(111) CaRuO$_4$ surface (space group Pbcn) by r²SCAN (remark: on (111), next to O) -> r2SCAN dissociative adsorption energy of H$_2$ (adjacent fragments) -1.84 eV
MnFePd6 (space group P4/mmm), (112) surface by r²SCAN (remark: on (112), next to Pd) -> r2SCAN dissociative adsorption energy of H$_2$ (adjacent fragments) -0.98 eV
(201) Mg$_2$Pd$_5$Tl surface (space group Pbam) by r²SCAN (remark: on (201), next to Mg and Pd) -> r2SCAN dissociative adsorption energy of H$_2$ (adjacent fragments) -0.83 eV
(001) Sc$_2$CoZn surface (space group P4/mmm) by r²SCAN (remark: on the Sc side of (001), next to Co and Sc) -> r2SCAN dissociative adsorption energy of H$_2$ (adjacent fragments) -1.38 eV
(011) IrGe surface (space group Pnma) by r²SCAN (remark: on (011), next to Ir) -> r2SCAN dissociative adsorption energy of H$_2$ (adjacent fragments) -0.45 eV
(010) Sc$_4$As$_3$Se surface (space group Cmmm) by r²SCAN (remark: on the Sc2AsSe side of (010), next to As and Sc) -> r2SCAN dissociative adsorption energy of H$_2$ (adjacent fragments) 1.46 eV
rubidium thulium double tungstate (RbTmW$_2$O$_8$) (space group P-3m1), (0001) slab by r²SCAN (remark: on (0001), next to O and W) -> r2SCAN dissociative adsorption energy of H$_2$ (adjacent fragments) 1.07 eV
(100) Mn$_3$ZnN antiperovskite surface by r²SCAN (remark: on the MnZn side of (100), next to Mn and Zn) -> r2SCAN dissociative adsorption energy of H$_2$ (adjacent fragments) -0.07 eV
(10-11) Co$_3$Te$_8$ surface (space group R-3) by r²SCAN (remark: on the first side of (10−11), next to Co and Te) -> r2SCAN dissociative adsorption energy of H$_2$ (adjacent fragments) 0.52 eV
(312) Fe$_5$Ni$_7$ surface (space group C2/m) by r²SCAN (remark: on (312), next to Fe and Ni) -> r2SCAN dissociative adsorption energy of H$_2$ (adjacent fragments) -1.17 eV
(112) D022 hafnium trialuminide surface by r²SCAN (remark: on (112), next to Al and Hf) -> r2SCAN dissociative adsorption energy of H$_2$ (adjacent fragments) -1.17 eV
(130) MgPd$_2$Si surface (space group Cmcm) by r²SCAN (remark: on (130), next to Mg and Pd) -> r2SCAN dissociative adsorption energy of H$_2$ (adjacent fragments) -0.20 eV
(110) Mg$_5$In$_2$ surface (space group Ibam) by r²SCAN (remark: on (110), next to Mg) -> r2SCAN dissociative adsorption energy of H$_2$ (adjacent fragments) -0.15 eV
(0001) Zr$_3$ON surface (space group R-3) by r²SCAN (remark: on (0001), next to Zr) -> r2SCAN dissociative adsorption energy of H$_2$ (adjacent fragments) -2.22 eV
(10-10) Sc$_6$FeAs$_2$ surface (space group P-62m) by r²SCAN (remark: on (10−10), next to Sc) -> r2SCAN dissociative adsorption energy of H$_2$ (adjacent fragments) -2.15 eV
(001) Sr$_5$Cd$_3$ surface (space group I4/mcm) by r²SCAN (remark: on the Cd side of (001), next to Cd and Sr) -> r2SCAN dissociative adsorption energy of H$_2$ (adjacent fragments) -0.73 eV
Ti3Cu3O (space group Fd-3m), (111) surface by r²SCAN (remark: on the Ti side of (111), next to Cu and Ti) -> r2SCAN dissociative adsorption energy of H$_2$ (adjacent fragments) -1.59 eV
Sc2GaAs (space group Cmcm), (111) surface by r²SCAN (remark: on (111), next to Ga and Sc) -> r2SCAN dissociative adsorption energy of H$_2$ (adjacent fragments) -0.93 eV
ScHf5 (space group P-62m), (10-10) surface by r²SCAN (remark: on the ScHf side of (10−10), next to Hf and Sc) -> r2SCAN dissociative adsorption energy of H$_2$ (adjacent fragments) -1.54 eV
(112) TaFe$_2$B$_2$ surface (space group I4/mmm) by r²SCAN (remark: on (112), next to Fe and Ta) -> r2SCAN dissociative adsorption energy of H$_2$ (adjacent fragments) -1.83 eV
(10-12) TbCuGe surface (space group P6$_3$mc) by r²SCAN (remark: on the first side of (10−12), next to Cu and Tb) -> r2SCAN dissociative adsorption energy of H$_2$ (adjacent fragments) -1.27 eV
(100) HfZr$_4$N surface (space group C2/c) by r²SCAN (remark: on (100), next to Hf and Zr) -> r2SCAN dissociative adsorption energy of H$_2$ (adjacent fragments) -2.30 eV
(0001) Zr$_3$Al$_3$C$_5$ surface (space group P6$_3$/mmc) by r²SCAN (remark: on the Al side of (0001), next to Al) -> r2SCAN dissociative adsorption energy of H$_2$ (adjacent fragments) -1.24 eV
(11-21) TbMgGa surface (space group P-62m) by r²SCAN (remark: on the TbGa side of (11−21), next to Ga, Mg and Tb) -> r2SCAN dissociative adsorption energy of H$_2$ (adjacent fragments) -1.43 eV